{"compound": "Be6 Cl4 F12 Si1", "space_group": "I-43m, No. 217", "method": "HSE06", "calculated band gap [eV]": 7.88}